Computed values

1. Cr2Ge2STe3 (R3m): PBEsol (remark: without LO-TO splitting) highest phonon wavenumber at q = 0 (without LO–TO splitting) 202 cm⁻¹